DFT results

* amorphous In-Ga-Zn oxide (In:Ga:Zn = 1:1:2), O atom (bonded to 2 In and 1 Ga at 1.86 to 2.09 Å), defect-free, quenched sample 3: r2SCAN (remark: such values missed their lab check; a learned potential made the glass) quadrupole coupling C_Q of ¹⁷O 5.33 MHz, field-gradient asymmetry η 0.29
* amorphous InGaZnO_x (In/Ga/Zn molar ratio 3/1/2), O atom (bonded to 3 In and 1 Zn; 3.34 Å from the defect) at an O vacancy holding one H (charge +1; as H on metal; the missing O was bonded to 4 In; nearest metals In at 2.1 Å, In at 2.3 Å, In at 2.3 Å, In at 2.5 Å and Ga at 3.5 Å): r2SCAN (remark: such values missed their lab check; a learned potential made the glass) quadrupole coupling C_Q of ¹⁷O -1.84 MHz, field-gradient asymmetry η 0.35
* amorphous In-Ga-Zn oxide (In:Ga:Zn = 4:1:1), O atom (bonded to 2 In and 1 Ga; 3.27 Å from the defect) at an O vacancy holding one H (charge +1; as H on metal; the missing O was bonded to 3 In and 1 Ga; nearest metals In at 2.2 Å, In at 2.3 Å, Zn at 2.8 Å, In at 2.8 Å and Ga at 3.3 Å): r2SCAN (remark: such values missed their lab check; a learned potential made the glass; the sign means little, as η is near 1) quadrupole coupling C_Q of ¹⁷O 2.85 MHz, field-gradient asymmetry η 0.97
* amorphous InGaZnO_x (In/Ga/Zn molar ratio 5/1/6), O atom (neighbours Ga at 1.91 Å (which has 4 O), Zn at 2.01 Å (4 O), In at 2.26 Å (5 O), In at 2.28 Å (5 O); 2.14 Å from the defect) at an O vacancy (charge +2; the missing O was bonded to 1 In, 1 Ga and 2 Zn; nearest metals Zn at 2.0 Å, Ga at 2.1 Å, In at 2.3 Å, Zn at 2.8 Å and Zn at 3.0 Å): LAK on r²SCAN geometries (remark: such values missed their lab check; a learned potential made the glass) quadrupole coupling C_Q of ¹⁷O -2.07 MHz, field-gradient asymmetry η 0.21
* amorphous InGaZnO4 generated with a cooling rate of 3 K/ps, O atom (bonded to 1 Ga and 2 Zn; 3.85 Å from the defect) at interstitial H (charge +1; as a hydroxyl; nearest metals In at 2.3 Å, Zn at 2.4 Å, Zn at 2.4 Å, Ga at 2.7 Å and In at 2.8 Å): HSE06 on r²SCAN geometries (remark: such values missed their lab check; a learned potential made the glass; includes a lasting rearrangement of the glass; the sign means little, as η is near 1) quadrupole coupling C_Q of ¹⁷O 4.59 MHz
* amorphous In-Ga-Zn oxide (In:Ga:Zn = 2:1:1), O atom (bonded to 4 In; 3.12 Å from the defect) at interstitial H (charge +1; as a hydroxyl; nearest metals Zn at 2.5 Å, Ga at 2.5 Å, In at 2.6 Å, Ga at 2.7 Å and In at 2.8 Å): HSE06 on r²SCAN geometries (remark: such values missed their lab check; a learned potential made the glass) quadrupole coupling C_Q of ¹⁷O 2.57 MHz
* amorphous In-Ga oxide (In:Ga = 3:1), O atom (bonded to 3 In and 1 Ga; 3.87 Å from the defect) at interstitial H (charge -1; as a hydroxyl; nearest metals In at 2.5 Å, In at 2.7 Å, In at 2.7 Å, In at 2.7 Å and In at 2.8 Å): r2SCAN (remark: such values missed their lab check; a learned potential made the glass; it may ionize in a larger cell; metals trap two of the electrons, and in HSE06 such forms are almost never as stable as charge +1) quadrupole coupling C_Q of ¹⁷O -1.65 MHz, field-gradient asymmetry η 0.44
* amorphous InGaZnO_x (In/Ga/Zn molar ratio 1/2/1), O atom (bonded to 3 Ga; 2.49 Å from the defect) at interstitial H (charge -1; as a hydroxyl; nearest metals Ga at 2.5 Å, Ga at 2.6 Å, Ga at 2.9 Å, Ga at 3.0 Å and Zn at 3.2 Å): HSE06 on r²SCAN geometries (remark: such values missed their lab check; a learned potential made the glass; metals trap two of the electrons, and in HSE06 such forms are almost never as stable as charge +1) quadrupole coupling C_Q of ¹⁷O 5.48 MHz
* amorphous gallium zinc oxide with an atomic Ga:Zn ratio of 1:5, O atom (bonded to 1 Ga and 3 Zn; 3.53 Å from the defect) at an O vacancy holding two H (charge +2; as one H on metal and a hydroxyl; the missing O was bonded to 2 Ga and 1 Zn; nearest metals Ga at 1.4 Å, Zn at 1.9 Å, Ga at 2.3 Å, Zn at 3.6 Å and Zn at 3.6 Å): LAK on r²SCAN geometries (remark: such values missed their lab check; a learned potential made the glass; includes a lasting rearrangement of the glass) quadrupole coupling C_Q of ¹⁷O 1.42 MHz
* amorphous In2O3, O atom (bonded to 4 In; 3.05 Å from the defect) at an O vacancy (charge +2; the missing O was bonded to 3 In; nearest metals In at 2.5 Å, In at 2.9 Å, In at 3.2 Å, In at 3.6 Å and In at 3.8 Å): LAK on r²SCAN geometries (remark: such values missed their lab check; a learned potential made the glass; includes a lasting rearrangement of the glass) quadrupole coupling C_Q of ¹⁷O 2.49 MHz
* amorphous indium zinc oxide with an atomic In:Zn ratio of 2:1, O atom (bonded to 4 In; 3.07 Å from the defect) at an O vacancy (charge +2; the missing O was bonded to 4 In; nearest metals In at 2.0 Å, In at 2.1 Å, In at 2.3 Å, In at 2.6 Å and In at 3.4 Å): HSE06 on r²SCAN geometries (remark: such values missed their lab check; a learned potential made the glass) quadrupole coupling C_Q of ¹⁷O -2.58 MHz
* amorphous indium gallium oxide with an atomic In:Ga ratio of 1:1, O atom (bonded to 1 In and 2 Ga; 2.83 Å from the defect) at an O vacancy holding one H (charge +1; as H on metal; the missing O was bonded to 1 In and 3 Ga; nearest metals Ga at 1.8 Å, In at 2.0 Å, Ga at 2.5 Å, Ga at 2.7 Å and Ga at 3.0 Å): HSE06 on r²SCAN geometries (remark: such values missed their lab check; a learned potential made the glass) quadrupole coupling C_Q of ¹⁷O 3.04 MHz
* amorphous In-Ga-Zn oxide (In:Ga:Zn = 2:2:1), O atom (bonded to 2 In, 1 Ga and 1 Zn at 1.85 to 2.17 Å), defect-free, quenched sample 4: HSE06 on r²SCAN geometries (remark: such values missed their lab check; a learned potential made the glass) quadrupole coupling C_Q of ¹⁷O 2.09 MHz
* amorphous In-Ga-Zn oxide (In:Ga:Zn = 2:1:2), O atom (bonded to 2 In and 2 Zn at 2.01 to 2.23 Å), defect-free, quenched sample 2: r²SCAN with semicore states (remark: such values missed their lab check; a learned potential made the glass) quadrupole coupling C_Q of ¹⁷O -3.07 MHz
* amorphous gallium zinc oxide with an atomic Ga:Zn ratio of 5:1, O atom (bonded to 2 Ga and 2 Zn at 1.85 to 2.38 Å), defect-free, quenched sample 2: LAK on r²SCAN geometries (remark: such values missed their lab check; a learned potential made the glass) quadrupole coupling C_Q of ¹⁷O -4.41 MHz
* amorphous gallium zinc oxide with an atomic Ga:Zn ratio of 1:2, O atom (of a hydroxyl; neighbours Ga at 1.88 Å (which has 4 O), Zn at 1.98 Å (4 O), Zn at 2.24 Å (5 O); H at 1.003 Å; 1.0 Å from the defect) at interstitial H (charge +1; as a hydroxyl; nearest metals Ga at 2.4 Å, Zn at 2.5 Å, Zn at 2.5 Å, Zn at 2.6 Å and Zn at 2.8 Å): r2SCAN (remark: such values missed their lab check; a learned potential made the glass; includes a lasting rearrangement of the glass) quadrupole coupling C_Q of ¹⁷O -4.58 MHz, field-gradient asymmetry η 0.81
* amorphous indium gallium oxide with an atomic In:Ga ratio of 2:1, O atom (bonded to 1 In and 2 Ga; 2.86 Å from the defect) at interstitial H (charge +1; as a hydroxyl; nearest metals Ga at 2.4 Å, In at 2.7 Å, Ga at 2.8 Å, Ga at 3.0 Å and In at 3.2 Å): r2SCAN (remark: such values missed their lab check; a learned potential made the glass) quadrupole coupling C_Q of ¹⁷O 5.80 MHz, field-gradient asymmetry η 0.04
* amorphous InGaZnO_x (In/Ga/Zn molar ratio 1/3/2), O atom (bonded to 2 Ga and 1 Zn; 2.72 Å from the defect) at interstitial H (charge +1; as a hydroxyl; nearest metals Zn at 2.5 Å, In at 2.7 Å, Zn at 2.8 Å, Ga at 3.0 Å and Zn at 3.0 Å): r2SCAN (remark: such values missed their lab check; a learned potential made the glass) quadrupole coupling C_Q of ¹⁷O 5.36 MHz, field-gradient asymmetry η 0.72
* amorphous indium zinc oxide with an atomic In:Zn ratio of 1:5, O atom (bonded to 4 Zn; 3.04 Å from the defect) at interstitial H (charge -1; as a hydroxyl; nearest metals In at 2.3 Å, Zn at 2.4 Å, Zn at 2.5 Å, Zn at 2.5 Å and Zn at 2.6 Å): HSE06 on r²SCAN geometries (remark: such values missed their lab check; a learned potential made the glass; metals trap two of the electrons, and in HSE06 such forms are almost never as stable as charge +1) quadrupole coupling C_Q of ¹⁷O -2.73 MHz
* amorphous InGaZnO_x (In/Ga/Zn molar ratio 5/1/3), O atom (bonded to 2 In and 2 Zn; to 3 In and 2 Zn without the defect; 2.65 Å from the defect) at an O vacancy (charge 0; the missing O was bonded to 3 In; nearest metals In at 2.0 Å, Zn at 2.2 Å, In at 2.4 Å, In at 2.5 Å and In at 2.9 Å): LAK on r²SCAN geometries (remark: such values missed their lab check; a learned potential made the glass; the structure isn't a minimum in HSE06; it may ionize in a larger cell; the sign means little, as η is near 1) quadrupole coupling C_Q of ¹⁷O -1.40 MHz
* amorphous InGaZnO_x (In/Ga/Zn molar ratio 10/1/1), O atom (neighbours Ga at 1.88 Å (which has 4 O), In at 2.19 Å (6 O), In at 2.21 Å (5 O), In at 2.43 Å (5 O); 3.59 Å from the defect) at interstitial H (charge -1; as H on metal; nearest metals In at 1.9 Å, In at 2.2 Å, In at 2.5 Å, In at 3.4 Å and In at 3.6 Å): HSE06 on r²SCAN geometries (remark: such values missed their lab check; a learned potential made the glass; usually not the lowest form at this charge; includes a lasting rearrangement of the glass) quadrupole coupling C_Q of ¹⁷O -3.45 MHz, field-gradient asymmetry η 0.58
* amorphous indium gallium oxide with an atomic In:Ga ratio of 1:2, O atom (bonded to 1 In and 3 Ga; 3.93 Å from the defect) at interstitial H (charge +1; as a hydroxyl; nearest metals Ga at 2.5 Å, Ga at 2.6 Å, In at 2.7 Å, Ga at 2.7 Å and In at 2.9 Å): HSE06 on r²SCAN geometries (remark: such values missed their lab check; a learned potential made the glass; includes a lasting rearrangement of the glass) quadrupole coupling C_Q of ¹⁷O 3.63 MHz
* amorphous indium zinc oxide with an atomic In:Zn ratio of 1:1, O atom (of a hydroxyl; neighbours Zn at 1.99 Å (which has 4 O), In at 2.19 Å (4 O), In at 2.35 Å (6 O); H at 1.010 Å; 1.01 Å from the defect) at an O vacancy holding two H (charge +2; as one H on metal and a hydroxyl; the missing O was bonded to 2 In and 1 Zn; nearest metals Zn at 1.9 Å, In at 2.0 Å, In at 2.3 Å, In at 3.2 Å and In at 3.4 Å): LAK on r²SCAN geometries (remark: such values missed their lab check; a learned potential made the glass) quadrupole coupling C_Q of ¹⁷O -4.24 MHz, field-gradient asymmetry η 0.46
* amorphous indium zinc oxide with an atomic In:Zn ratio of 1:2, O atom (bonded to 3 In and 2 Zn at 2.06 to 2.54 Å), defect-free, quenched sample 2: HSE06 on r²SCAN geometries (remark: such values missed their lab check; a learned potential made the glass) quadrupole coupling C_Q of ¹⁷O -1.40 MHz